Computed values

gas-phase DI process e⁻ + Mo(C₆H₆)(CO)₂ → 2e⁻ + Mo(CO)₂⁺ + C₆H₆
functional: PBE0-D3(BJ)//ωB97X-D3(BJ)
remark: not checked against measurements
thermodynamic threshold (T = 0 K): 9.97 eV

gas-phase dissociative electron attachment e⁻ + MoCp2F → MoCpF + Cp⁻
functional: B2GP-PLYP-D3(BJ)//ωB97X-D3(BJ)
remark: not checked against measurements
thermodynamic threshold (T = 0 K): 1.75 eV

the gas-phase dissociative ionization e⁻ + PtBr3 → PtBr2⁺ + Br + 2 e⁻
functional: CCSD(T)//ωB97X-D3(BJ)
remark: not checked against measurements; a ground state's spin is unsure
thermodynamic threshold (T = 0 K): 11.57 eV

the gas-phase dissociative ionization e⁻ + SiH2(OiPr) → SiH(OiPr)⁺ + H + 2 e⁻
functional: B2GP-PLYP-D3(BJ)//ωB97X-D3(BJ)
remark: not checked against measurements
thermodynamic threshold (T = 0 K): 10.36 eV

gas-phase ion-pair formation e⁻ + Si(CH2Ph)Cl3 → SiCl3⁻ + CH2Ph⁺ + e⁻
functional: r²SCAN-D4//ωB97X-D3(BJ)
remark: not checked against measurements
thermodynamic threshold (T = 0 K): 7.75 eV

the gas-phase dissociative electron attachment e⁻ + BFI2 → BI2 + F⁻
functional: CCSD(T)//ωB97X-D3(BJ)
remark: not checked against measurements
thermodynamic threshold (T = 0 K): 3.50 eV

gas-phase ion-pair formation e⁻ + AsH(vinyl) → As(vinyl)⁺ + H⁻ + e⁻
functional: ωB97M-V//ωB97X-D3(BJ)
remark: not checked against measurements
thermodynamic threshold (T = 0 K): 10.34 eV

reaction WO(NH$_2$)$_2$(g) + e⁻ → W(NH$_2$)$_2$⁺(g) + O(g) + 2e⁻
functional: r²SCAN-D4//ωB97X-D3(BJ)
remark: not checked against measurements
thermodynamic threshold (T = 0 K): 14.48 eV